| formula | case | functional | remark | stable charge across the gap of Si [e] |
|---|---|---|---|---|
| Si dangling bond (backed by three O) with added Cl near the interface of SiO2 on Si(110) | 4.3 Å into the amorphous SiO2 from interface 2 | HISS | one site in one model; shallow levels aren't counted; a lower structure may be missing | 0.00 |